Computed values

When a free-standing (011) film of 4 cation layers cut from polar orthorhombic (Pca21) HfO2 (polar axis c, 1×2 cell, with 1 × (O²⁻ added on the positive face and O²⁻ taken off on the negative face) per 74 Å² cell, faces named by its polarization as cut) is calculated with PBEsol on r2SCAN+rVV10 geometries (remark: not checked against measurements; the film left that phase as it relaxed, and what it became depends on the search; the bare film is only metastable), the energy change ΔE on adding charges to the faces of the bare film, per pair (negative if exothermic) is -2.725 eV. When a slab model of the antipolar orthorhombic Pbca ZrO<sub>2</sub> (100) surface (free-standing, 6 cation layers) (indexed using lattice constants 10.1 × 5.3 × 5.1 Å, O-to-N exchange, 1 × (3 O out, 2 N in) per face per lateral cell of 27 Å²) is calculated with r2SCAN+rVV10 (remark: not checked against measurements; the bare film is only metastable), the reaction energy per 3 O replaced by 2 N in the bare film, consuming NH<sub>3</sub> and releasing H<sub>2</sub>O (negative if favorable) is 5.046 eV and the IE shift vs. bare film (from bulk E<sub>v</sub>, avg. of both faces) is -1.64 eV. We ran HSE06 on r2SCAN+rVV10 geometries on an unsupported (101) nanosheet comprising 8 cationic layers of orthorhombic Pca21-Hf<sub>0.5</sub>Zr<sub>0.5</sub>O<sub>2</sub> (polar direction c, Hf/Zr/Hf/Zr plane sequence, each surface loses 1 O and gains as many NH per 37 Å² cell) (remark: not checked against measurements; includes the effect of the field from its faces' net charge; the bare film is only metastable; it may have no barrier to the lower form; only metastable) and found that its ΔE per O → NH substitution vs. the bare slab (NH<sub>3</sub> in, H<sub>2</sub>O out, negative if favorable) is 0.915 eV.